Si(100)-(2×1), with one H on each dimer atom, after adding 5.1 HF per nm², one impact of a neutral 25 eV Ar atom, incident along the normal, on a line that passes 1.55 Å from F 0.4 Å above the top and 1.44 Å from Si 0.5 Å below the top, slab at 0 K by r²SCAN molecular dynamics (remark: one trajectory, not a mean) => maximum depth d_max of Ar below the topmost host atom (negative above it) 4.22 Å, minimum projectile–F separation during the impact 1.91 Å, minimum projectile–H separation during the impact 2.04 Å, minimum projectile–Si separation during the impact 1.87 Å, highest recoil energy among the slab's silicon atoms 3.01 eV, highest recoil energy among the slab's hydrogen atoms 1.23 eV
amorphous SiO2 with 4.1 Si-CH3 per nm², one impact of a neutral 25 eV Ar atom, along the surface normal, aimed 0.1 Å off the midpoint of the widest opening between the top atoms, line of flight 1.83 Å from O 1.7 Å down and 1.53 Å from O 2.5 Å down from the top, substrate at 0 K by r²SCAN molecular dynamics (remark: one trajectory, not a mean; a learned potential made the glass) => maximum depth d_max of Ar below the topmost host atom (negative above it) 2.77 Å, minimum projectile–C separation during the impact 2.85 Å, minimum projectile–H separation during the impact 2.13 Å, minimum projectile–O separation during the impact 1.77 Å, minimum projectile–Si separation during the impact 1.76 Å